Calculated properties

Crystal & Space group & Functional & R(450 nm) [%] & R(550 nm) [%] & R(633 nm) [%] & R(650 nm) [%] \\
\hline
Y$_2$MgRu$_2$ & P4/mbm, #127 & r2SCAN meta-GGA & 57 & 58 & 58 & 58 \\
Ti2NiCu3 & Fddd & r2SCAN meta-GGA & 57 & 54 & 52 & 53 \\
epsilon-diiron carbide & P-31m, #162 & r2SCAN meta-GGA & 50 & 49 & 53 & 53 \\
TiFe$_3$ & Cmcm, #63 & r2SCAN meta-GGA & 52 & 52 & 54 & 54 \\
La8As3Se4S & R-3m & r²SCAN+rVV10 & 25 & 20 & 10 & 9 \\
Cu$_5$ZnAl$_2$ & I4/mmm, #139 & r2SCAN meta-GGA & 54 & 47 & 67 & 73 \\
MgNiPt$_2$ & I4/mmm, #139 & r2SCAN meta-GGA & 59 & 58 & 61 & 61 \\
SrPtAsO$_6$ & P312, #149 & r2SCAN meta-GGA & 13 & 10 & 10 & 11 \\
LaScIr$_4$ & F-43m, #216 & r2SCAN meta-GGA & 71 & 65 & 72 & 72 \\
BaPtCu & P-6m2, #187 & r2SCAN meta-GGA & 44 & 44 & 39 & 39 \\
Sc$_3$Au$_4$Ge$_2$Si$_2$ & Immm, #71 & r2SCAN meta-GGA & 51 & 53 & 51 & 51 \\
Na$_2$Mg$_2$F$_7$ & Fd-3m, #227 & r2SCAN meta-GGA & 1 & 0.0 & 0.0 & 0.0 \\
Sc$_6$GeAs$_5$ & C2/m, #12 & r2SCAN meta-GGA & 40 & 39 & 37 & 37 \\
Ca$_3$Ni$_4$Cu$_2$ & C2/m, #12 & r2SCAN meta-GGA & 50 & 54 & 56 & 57 \\
Ni$_4$GaSn & Pmc2$_1$, #26 & r2SCAN meta-GGA & 43 & 53 & 59 & 60 \\
La3PdAg2In3 & P-62m & r2SCAN meta-GGA & 50 & 56 & 55 & 55 \\
AuZnGa4 & P222 & r2SCAN meta-GGA & 81 & 81 & 82 & 82 \\
Ta4Mn3Ru & Pmmm & r2SCAN meta-GGA & 59 & 58 & 56 & 56 \\
HfTi$_7$N$_8$ & Fm-3m, #225 & r2SCAN meta-GGA & 21 & 75 & 87 & 89 \\
Y$_3$Pt$_7$Cu$_2$ & R-3m, #166 & r2SCAN meta-GGA & 61 & 59 & 59 & 59 \\
NiPd$_2$Zn & I4/mmm, #139 & r2SCAN meta-GGA & 60 & 65 & 63 & 62 \\
ScHfNi$_2$Sn$_2$ & P3m1, #156 & r2SCAN meta-GGA & 44 & 47 & 52 & 52 \\
Sc$_2$FePd & P4/mmm, #123 & r2SCAN meta-GGA & 42 & 49 & 58 & 59 \\
Au$_3$Zn$_7$ & C2/m, #12 & r2SCAN meta-GGA & 77 & 79 & 81 & 81 \\
Ba$_3$Pb$_2$PaO$_9$ & P-3m1, #164 & r2SCAN meta-GGA & 22 & 17 & 15 & 14 \\
LaMg$_{11}$Rh & C2/m, #12 & r2SCAN meta-GGA & 62 & 68 & 71 & 71 \\
Y$_2$Rh$_3$Ir$_3$B$_4$ & P2/m, #10 & r2SCAN meta-GGA & 47 & 55 & 58 & 58 \\
ScTiGa & P4/nmm, #129 & r2SCAN meta-GGA & 49 & 47 & 55 & 57 \\
Pd5InTe & P4/mmm & r2SCAN meta-GGA & 58 & 63 & 67 & 67 \\
LaNi$_3$B & Imma, #74 & r2SCAN meta-GGA & 51 & 59 & 62 & 62 \\
Sn2SbTe & I41/amd & r²SCAN+rVV10 & 78 & 74 & 75 & 75 \\
CaMgCu & P-62m, #189 & r2SCAN meta-GGA & 61 & 73 & 80 & 81 \\